First-principles data

When Sn3Ge4Si3 in Cm, #8 ((001)-plane biaxial strain: -2%) is calculated with MACE-MPA-0 (machine-learned potential), the volume per atom is 25 Å³ per atom.
We ran HSE06@PBE on a sheet of GeBi2Te4 (remark: doubtful) and found that its ionization potential is 5.4 eV.
When LiNaAsPN4 in I-4, #82 (uniaxially strained by -0.75% along [001]) is calculated with HSE06@PBE, the theoretical minimum direct band gap is 5.964 eV.
When CoFe5B6 in Amm2, #38 is calculated with PBE, the N(E) within ~0.4 eV of E_F is 0.744 states/eV per atom, the spin polarisation in the vicinity of the Fermi level is -43.02 % and the highest spin moment of any atom is 1.460 μ_B.